Computed values

1. pristine RuAl(110), surface Ru atom (bonded to 6 Al and 4 Ru, and to 2 C of the adsorbate; 0.2 Å above the adsorbate-free surface's top heavy atom) beside intact adsorbed hexafluoroacetylacetone (enol), surface concentration Γ = 1.00 nm⁻²: PBEsol ΔSCF on r2SCAN+rVV10 geometries (remark: its lab check passed, but had no case like this; its calibration, in a metal, may not carry over) BE(Ru 3d5/2) relative to the Fermi edge with single-line experimental calibration 278.99 eV
2. interstitial H atom near the interface of a SiO<sub>2</sub> layer on Si(111), on the a-SiO<sub>2</sub> side, 5.3 Å from interface 2, bonds: 1 O at charge +1, 1 Si at charge -1: r2SCAN (remark: one site in one model; the same calculation in HSE06 missed its lab check) effective correlation energy U_eff at charge state 0 -0.68 eV
3. clean (111) surface of aluminum, Mo atom (in Cl3MoO; bonded to O and 3 Cl, and to 3 Al of the surface) of the adsorbed product of the step MoOCl4 → MoOCl3* + Cl*, surface concentration Γ = 0.91 nm⁻²: PBEsol ΔSCF on r2SCAN+rVV10 geometries (remark: not checked against measurements; the product may have lower forms; less sure for a transition metal in a compound) vacuum-referenced Mo 3d5/2 BE shift (WF of the adsorbate-free surface added) from Mo coordinated to O and 4 Cl in MoOCl<sub>4</sub> vapor -6.79 eV
4. gas-phase dissociative electron attachment e⁻ + InMeBr2 → InBr2⁻ + CH3: CCSD(T)//ωB97X-D3(BJ) (remark: not checked against measurements) 0 K thermochemical threshold energy -0.75 eV